Crystal & Symmetry & System & Theory & Remark & Result \\
\hline
bare Cu(111) surface & - & reaction HexSH → SH* + C6H13* (HexSH = hexanethiol), 0.88 nm² supercell, gas pressure 10 Pa & transition-state theory on optB88-vdW//r2SCAN+rVV10 & r2SCAN+rVV10 missed its lab check on sticking probabilities; crowded by its periodic images; the product can fall back, so it assumes a further step that takes 1 s; with estimated vibrations & log₁₀ of the net reaction rate per surface site (s⁻¹) at 150 °C, side reactions ignored -2.6; log₁₀ of the net reaction rate per surface site (s⁻¹) at 250 °C, side reactions ignored -4.6; log₁₀ of the net reaction rate per surface site (s⁻¹) at 350 °C, side reactions ignored -6.2; log₁₀ of the net reaction rate per surface site (s⁻¹) at 450 °C, side reactions ignored -7.3 \\
gaseous ZnMe(nBu) & - & name: butyl(methyl)zinc & PBE0-D3(BJ)//ωB97X-D3(BJ) & not checked against measurements & adiabatic ionization energy (AIE) 8.12 eV \\
amorphous InGaZnO$_{4}$ bearing 6.9 OH groups per square nanometer & - & surface Ga atom (bonded to 4 O, and to N of the adsorbate; 2.3 Å below the adsorbate-free surface's top heavy atom) beside intact adsorbed NH3, surface coverage 0.86 nm⁻² & r2SCAN+rVV10 & one small patch, and a learned potential made the glass; the surface is metastable, as it has a lower form & min. Ga-O bond distance 1.86 Å; longest Ga–O bond length 1.96 Å; distance from surface Ga to the bonded N atom of the adsorbate 2.12 Å \\
hydroxylated α-Al$_{2}$O$_{3}$(0001) termination with 15.3 μ-OH/nm² & - & Al atom (in C2H6AlO3; bonded to O and C, and to 3 O of the surface) of the adsorbed product of the step O-AlMe2* + O3 → O-AlMe(OOOMe)* (earlier: AlMe3 monomer binds at O-H and loses Me as CH4), surface coverage 0.73 nm⁻² & HSE06 ΔSCF on r2SCAN+rVV10 geometries & its lab check passed, but had no case like this; its calibration, in a metal, may not carry over; the product may have lower forms & E$_{B}$(Al 2p3/2) (adsorbate-free surface E$_{vac}$ = 0, calibrated to one experimental line) 77.38 eV \\
amorphous WO3 with 4.1 OH per nm² (a model of tungsten's native oxide) & - & reaction BuPO3H2 → O2P(OH)Bu* + H* (by O-H scission; BuPO3H2 = butylphosphonic acid), 1.46 nm² cell & ωB97M-V//r2SCAN+rVV10 & r2SCAN+rVV10 missed its lab check on barriers; a lower path may exist; one patch of a glass that a learned potential made & activation barrier relative to the adsorbed state 0.55 eV; E$_{TS}$ − E(separated reactants) -1.01 eV \\
diamond-cubic Si (Fd-3m) with 3.12% of its atoms replaced by Sn (1.5×10²¹ cm⁻³) & - & periodic neutral impurities, r2SCAN lattice of the undoped host, spin-orbit coupling neglected & TASK on r2SCAN geometries & not checked against measurements & impurity scattering potential for electrons (rms matrix element times cell volume) at q = 1.15 Å⁻¹ and 0.13 eV from the conduction band edge 19 eV Å³ \\
amorphous indium gallium zinc oxide with an atomic ratio of In:Ga:Zn = 5:1:6 & - & O atom (bonded to 2 In and 1 Zn; 2.90 Å from the defect) at interstitial H (charge +1; as a hydroxyl; nearest metals Zn at 2.3 Å, Zn at 2.5 Å, In at 2.5 Å, In at 2.7 Å and In at 2.9 Å) & HSE06 on r2SCAN geometries & such values missed their lab check; a learned potential made the glass & NQCC C_Q for ¹⁷O 5.33 MHz \\
calcium monosilicide (CaSi) & Cmcm & Ca-rich by 0.2 at.% & r2SCAN + dilute-defect thermodynamics & this method missed its lab check on diffusion in compounds; a lower path may exist; uses lower magnetic states in which it wasn't relaxed & Q$_{eff}$ ∥ c (300 °C, Si antisite-vacancy pair, formation + migration) 8.38 eV; effective diffusion activation energy, interstitial Si, c direction, 300 °C, including formation and migration contributions 4.29 eV \\
S-site Cl in free-standing 1T-HfS$_{2}$ single layer & - & - & HSE06 & depends on the cell's size; a lower bound, as the guest's own compounds aren't counted; not checked against measurements & neutral defect formation energy (Hf-rich, Cl from Cl$_{2}$ gas) -2.48 eV; neutral defect formation energy (S-rich, Cl from Cl$_{2}$ gas) 0.18 eV \\
bare Pt(111) surface & - & one impact of a neutral 4 eV Xe atom, target at 0 K, bombarded at 45° to the normal, line of incidence 1.37 and 0.74 Å from two Pt atoms in the top surface plane, when the incident particle experiences the largest force & PBEsol on r2SCAN geometries & not checked against measurements; one trajectory, not a mean & potential energy V (zero for the slab at rest with the projectile far away) 1.22 eV \\
RuCp2 adsorbed on bare Ge(100), with buckled dimers (p(2×2)) & - & not dissociated, surface concentration 0.78E14 cm-2 & r2SCAN+rVV10 & partly dissociated, with a bond stretched by over 18% & deformation energy of the surface 0.61 eV; E$_{def}$(adsorbate) 4.18 eV; adsorbate-surface interaction energy E$_{int}$ at the adsorbed geometry -6.10 eV; E$_{c}$^nl contribution to E$_{ads}$ -0.60 eV \\
single Cu atom adsorbed on monolayer 1T-PtSe$_{2}$ & - & - & transition-state theory on PBEsol with r2SCAN+rVV10's prefactor & the same calculation in r2SCAN+rVV10 missed its lab check on barriers; only a scale, as the barrier is under 3 kT & single-path hopping rate in the most favourable direction at 400 °C 1.2e+11 s⁻¹ \\
H_i in an a-HfO$_{2}$ stack between TaN(001) electrodes with 4.8 O/nm² in excess & - & 9.6 Å from the outer electrode plane, interface 1, amorphous HfO$_{2}$ region, 8.0×10¹³ per cm² & r²SCAN & one site in one model; includes a wider rearrangement of the stack; only one void was searched; not checked against measurements & defect formation energy at the electrode Fermi level, referenced to H$_{2}$ molecules -0.23 eV \\
β-gallium sesquioxide & - & Ga vacancy (VGa), Ga site surrounded by 4 O atoms averaging 1.84 Å away, m$_{tot}$(q = -1) = 2 μB, m$_{tot}$(q = -2) = 1 μB, q = -1 not in its ground-state configuration & r2SCAN + one-dimensional multiphonon theory with HSE06 coupling & one charge is never the lowest (negative U); from an extrapolated curve; such values missed their lab check badly, and real capture can be far faster & electron-capture cross section of the -1 charge state at 300 K, direct multiphonon process 7.7e-22 cm² \\
initially clean rutile SnO$_{2}$(110) with 1.6 adsorbed HCl molecules per nm² & - & in-plane supercell area: 1.29 nm2 & HSE06//r2SCAN+rVV10 & sensitive to the slab's thickness & valence band maximum of the slab's upper half relative to vacuum -8.75 eV; lowest empty level of the top half of the slab, measured from vacuum -6.12 eV \\
cleavage of the Ge–Si bond by HF in water for the GeH$_{2}$(SiH$_{3}$)-SiH$_{3}$ cluster model of SiGe & - & with 3 extra water molecules treated explicitly, 1 mol L⁻¹ etchant, direct pathway involving no adduct & DLPNO-CCSD(T)/CBS//B3LYP-D4 plus ωB97M-V/SMD solvation & this method missed its lab check & G(reactant complex) − G(separated reactants) at 25 °C 31.4 kJ/mol; Gibbs energy of the transition state relative to the separated reactants (Ge-F forms, Ge-O forms, Ge-Si breaks and H transfer, 25 °C) 192.5 kJ/mol; G(product complex) − G(separated reactants) at 25 °C 31.1 kJ/mol \\
gas-phase ligand-exchange reaction CuI + BH$_{3}$ → CuH + BH$_{2}$I & - & - & ωB97X-D3(BJ) & - & reacting Cu-I bond length in reactant 1 2.37 Å; Mayer bond index for the Cu-I bond that reacts in the first reactant 1.04; Hirshfeld charge of Cu in the first reactant 0.36 e; R_B–H (reacting bond in reactant 2) 1.20 Å; Mayer bond order of the reacting B-H bond in the second reactant 0.98; Hirshfeld atomic charge q(B) in the second reactant 0.18 e \\
amorphous In-Ga-Zn oxide (In:Ga:Zn = 1:3:2) & - & Ga atom (bonded to 5 O; 3.09 Å from the defect) at an O vacancy (charge 0; the missing O was bonded to 1 In, 1 Ga and 1 Zn; nearest metals Ga at 1.4 Å, Zn at 1.6 Å, In at 2.4 Å, Ga at 3.1 Å and In at 3.4 Å) & r²SCAN & not checked against measurements; a learned potential made the glass; with the core hole its sign may differ & initial-state chemical shift of the Ga 1s binding energy from its mean in the defect-free film -0.01 eV; initial-state Ga 1s core-level binding energy shift relative to the same atom in the defect-free structure 0.06 eV \\
CH$_{4}$/Si(100)-(2×1) with NH$_{2}$ and H on opposite ends of each dimer and every NH$_{2}$ on the same side of the row & - & not dissociated, surface concentration 0.85E14 cm-2 & r2SCAN+rVV10 & - & deformation energy of the surface 0.00 eV; E$_{def}$(adsorbate) 0.00 eV; adsorbate-surface interaction energy E$_{int}$ at the adsorbed geometry -0.13 eV; E$_{c}$^nl contribution to E$_{ads}$ -0.09 eV; ΔZPE_ads 0.03 eV; maximum harmonic frequency of the adsorbate 3147 cm-1 \\
the reactant complex of the gas-phase oxidative addition Ru(CO)4 + HI → RuHI(CO)4 & - & singlet & ωB97X-D3(BJ) & - & ΔS(298 K, 1 bar) relative to separated reactants -137.8 J/(mol K); Σq_Hirshfeld (atoms of reactant 1) -0.16 e \\
5-layer stack of WSe2 in AbA BcB CbC BaB AcA stacking & - & stacking notation starts at the bottom, capitals mark anions & rev-vdW-DF2 with spin-orbit coupling & not checked against measurements & conduction band edge E$_{c}$ at 0.56 of the Γ–K distance from the zone center, relative to the vacuum level on the upper side -4.183 eV; share of the CBM partial charge density in layer 1 from the bottom 13 %; share of the CBM partial charge density in layer 2 from the bottom 24 %; share of the CBM partial charge density in layer 3 from the bottom 38 %; share of the CBM partial charge density in layer 4 from the bottom 20 %; share of the CBM partial charge density in layer 5 from the bottom 5 % \\
Al(Me-amd)(CH3)2 adsorbed on Co(0001) & - & Me-amd: N,N'-dimethylacetamidinate & r2SCAN+rVV10//rev-vdW-DF2 & the same calculation in rev-vdW-DF2 missed its lab check & energy of adsorption (negative = exothermic) -1.90 eV; E$_{form}$ using solid Al and CH$_{4}$, NH$_{3}$ and H$_{2}$ gases as references 3.36 eV \\
polar orthorhombic hafnium(IV) oxide & Pca2$_{1}$ & La on the Hf site (LaHf), ground-state structure at each charge state q & HSE06 & not checked against measurements & defect relaxation volume in charge state -1 at E$_{F}$ = E$_{VBM}$ 14.3 Å³; charge-state -1 relaxation volume, Fermi level pinned to the conduction band edge 12.9 Å³; slope of defect formation energy vs. (001) biaxial tensile strain, charge state -1, Fermi level at VBM -272 meV/%; first derivative of the defect formation energy with respect to tensile strain, [100] uniaxial stress, q = -1, Fermi level pinned at the top of the valence band -58 meV/% \\
single W atom on a freestanding hexagonal-phase SiO$_{2}$ bilayer, pristine & - & relaxed adsorption geometry & r2SCAN+rVV10 & - & Bader charge on the W atom 0.07 e; Hirshfeld magnetic moment of W 5.74 Bohr magnetons; net spin moment 6 Bohr magnetons; minimum W–O separation 3.53 Å; minimum W–Si separation 4.20 Å \\